Computed values

* Ir4Al3Sn3 in P2/m: DFT-r2SCAN crystallographic density Dx 11.44 g cm⁻³, nearest-neighbor distance averaged over all atoms 2.615 angstrom, lattice parameter along the a axis 5.381 angstrom, lattice parameter b 4.326 angstrom, c 7.523 angstrom, interaxial angle β in the conventional cell 90.95 °
* NaLiTiCrSe4 in P2/m: SevenNet-0 (machine-learned potential) V/N 20 Å³/atom
* rhombohedral SnCdNa2Br6 in R3, No. 146, neutral point defect V_Br (site 2 of 2), 30-atom supercell, elemental reference states: SevenNet-l3i5+D3(BJ) (machine-learned potential) formation enthalpy 2.1 eV
* tetragonal ordered MnFe2Mg0.5Zn0.5N in I4/mmm, No. 139: DFT-HSE06 highest spin magnetic moment among all atomic sites 3.635 μB
* rhombohedral YCaTeSe in R3m, No. 160, (11-20) slab, 6.3 Å slab: r2SCAN+rVV10 (remark: doubtful: it includes the strain energy of another functional's geometry) surface energy σ 0.9 J/m2
* rhombohedral ordered Cd0.6Zn0.4Se0.4Te0.6 in R3m, No. 160, (11-20) slab, 8.7 Å slab: DFT-r2SCAN surface energy σ 0.3 J/m2
* orthorhombic CoTeI in Pmmn, No. 59, two-dimensional crystal, 2-layer slab: DFT (LDA) DOS near EF (about ±0.2 eV) 0.476 states/eV per atom
* hexagonal BiInNi2 in P-6m2, No. 187: DFT-PBEsol DOS near EF (about ±0.4 eV) 0.633 states/eV per atom
* rhombohedral Bi3YC6N12 in R3, No. 146: DFT-r2SCAN (remark: doubtful) hole conductivity effective mass (directional harmonic mean) 1.859 m0
* cubic Ir3V in Pm-3m, No. 221, point defect Pt_Ir, 1/24 substitution: HSE12s DOS near EF (about ±0.4 eV) 0.362 states/eV per atom
* cubic Cu3Si in Pm-3m, No. 221, (111) slab, 6.2 Å slab: DFT (LDA) (remark: doubtful) vacuum work function 5.1 eV
* V9S8 in P1, neutral V vacancy (site 5 of 9), 34-atom cell, V-rich: PET-OMat-S (machine-learned potential) formation enthalpy 1.5 eV